Computed values

r²SCAN+rVV10 predicts that Y2TaPdS6 in Pnnm has a volume per atom of 20 A^3/atom.